{"formula": "Sr5TeSe4", "sg": "R-3m", "xc": "hybrid DFT (HSE06)", "computed energy gap [eV]": 2.49}
{"formula": "Y₆Mg₃O₂N₂Se₆F₂", "sg": "P1̄, triclinic", "xc": "r2SCAN+rVV10", "elastic shear modulus [GPa]": 44, "modulus of elasticity [GPa]": 112}
{"formula": "NaTi₆O₁₂", "sg": "C2/m, monoclinic", "xc": "DFT (r2SCAN)", "remark": "the magnetic order is undecided", "net magnetization [μ_B/atom]": 0.05}
{"formula": "BaCoO2", "sg": "P3121", "xc": "r2SCAN+U", "elastic shear modulus [GPa]": 32, "modulus of elasticity [GPa]": 85}